First-principles data

At the r2SCAN+rVV10 level, the etch step (*O)3SiH + HF(g) + H2O(g) → (*O)2SiHF + *OH + H2O(g) (HF breaking the Si-O back bond, with H2O as the proton's relay) on α-cristobalite SiO2(101) with 4.9 Si-H per 100 Å² (cell area 1.63 nm²) shows a lower bound on the transition state's imaginary frequency of 373 cm-1.
According to TASK on r2SCAN geometries, 4H-SiC (P63mc) doped with vanadium to 1.3×10²¹ cm⁻³ (2.78% of the carbon sites) (neutral dopants in a periodic supercell, hexagonal site with 4 Si neighbours, lattice fixed at the undoped host's r2SCAN values, site symmetry m, without spin-orbit coupling) (remark: not checked against measurements; another form is close in energy, and other methods may prefer it) has a calculated mean energy of the lowest minority-spin V d level in the gap (above the valence band edge) of 0.78 eV, a calculated bottom of the lowest minority-spin V d level in the gap (above the valence band edge) of 0.62 eV, a calculated top of the lowest minority-spin V d level in the gap (above the valence band edge) of 0.950 eV, a filling of the lowest minority-spin V d level in the gap of 100 % and a share on V of the lowest minority-spin V d level in the gap of 44 %.
At the r2SCAN level, an O atom (bonded to 3 In and 1 Ga; 3.84 Å from the defect) at an O vacancy holding one H (charge -1; as H on metal; the missing O was bonded to 4 In; nearest metals In at 1.6 Å, In at 2.0 Å, In at 2.3 Å, In at 2.7 Å and In at 3.8 Å) in amorphous multicomponent oxide with In, Ga and Zn cations in a mole ratio of 4:1:1 (remark: such values missed their lab check; a learned potential made the glass; it may ionize in a larger cell; metals trap two of the electrons, and in HSE06 such forms are almost never as stable as charge +1) shows a quadrupole coupling C_Q of ¹⁷O of -2.32 MHz and a field-gradient asymmetry η of 0.56.
At the r2SCAN level, Li+Zr co-substituted GaN in the zinc blende structure (cation site fractions: Li 12.5%, Zr 25%) (zero pressure, one Ga30Zr12Li6N48 SQS) (remark: not checked against measurements) shows an energy relative to the wurtzite phase of 97.4 meV per formula unit.
According to rev-vdW-DF2, an ordered monolayer of the phosphonic acid C6H7O3P (R-PO(OH)2 → RPO3* + H2, R = phenyl) on bare Ni(111) surface (molecules packed at 4.81 per nm², 2 to a cell) has a mean number of bonds to the surface of 4 per molecule and a mean bond length from the molecule's O to the surface's Ni of 1.99 Å.
At the HSE06 on r2SCAN geometries level, a Zn atom (bonded to 3 O and 1 H; to 4 O without the defect; 1.88 Å from the defect) at an O vacancy holding one H (charge -1; as H on metal; the missing O was bonded to 4 Zn; nearest metals Zn at 1.9 Å, Zn at 1.9 Å, Zn at 2.0 Å, Zn at 2.5 Å and In at 3.0 Å) in a-In-Zn-O (cation ratio In:Zn = 1:5) (remark: such values missed their lab check; a learned potential made the glass; it may ionize in a larger cell; metals trap two of the electrons, and in HSE06 such forms are almost never as stable as charge +1) shows a quadrupole coupling C_Q of ⁶⁷Zn of 29.1 MHz.
At the HISS level, Ir on Zn's site in wurtzite ZnO in P63mc (net spin 2 μB at charge +1 and 3 μB at charge 0) shows a mass-weighted displacement ΔQ between the charge states (+1/0) of 7.59 amu^½ Å and a largest displacement of an atom between the charge states (+1/0) of 0.85 Å.
At the HSE06 level, Al on Si's site next to N on O's site in ZrSiO4 in I41/amd (charge +3, spin 1/2, about C1 symmetry, nucleus: Si with 4 O at 1.62 to 1.64 Å, 3.04 Å from the atom with the most spin) shows a net spin on the atom (in its Voronoi cell) of 0.001 electrons.
At the r2SCAN with semicore states level, an O atom (bonded to 1 Ga and 3 Zn at 1.85 to 2.34 Å) in amorphous multicomponent oxide with In, Ga and Zn cations in a mole ratio of 1:1:2 (pristine, quenched model 7) (remark: such values missed their lab check; a learned potential made the glass) shows a quadrupole coupling C_Q of ¹⁷O of 3.22 MHz.
According to CCSD(T)//ωB97X-D3(BJ), gaseous AlCl2(Me-amd) (name: dichloro(N,N'-dimethylacetamidinato)aluminium) (remark: not checked against measurements) has a vertical ionization energy of 8.76 eV and an adiabatic ionization energy of 8.39 eV.
At the harmonic transition-state theory on RPBE//rev-vdW-DF2 level, the reaction Al(CH3)2Cl* → Al(CH3)Cl* + CH3* on Al-terminated γ-TiAl(110) precovered with 6.6 I per nm² (supercell area of 1.37 nm²) (remark: the saddle has no imaginary mode on a rigid slab; the surface itself rearranges; the layer rearranges into a higher form than its reference, and a lower one may exist; may include a further rebuilding of the surface; may be too fast, as any rise to the separated fragments isn't counted) shows a log10 of the reaction probability per collision from the gas (300 °C, if the layer doesn't block it) of -35.0.
According to ωB97M-V/SMD//B3LYP-D4, the second intermediate in the aqueous oxidation of the Si-Si bond of Si(OH)3-Si(SiH3)2GeH3 (a cluster model of SiGe) by peracetic acid (3 further explicit waters, etchant at 1 mol/L, multistep oxidation; at this point: adduct) has a Si-Si Wiberg bond order (bond to the leaving group) of 0.81, an intrinsic atomic orbital charge on the central Si of 1.55 e and an intrinsic atomic orbital charge on the leaving Si of -0.23 e.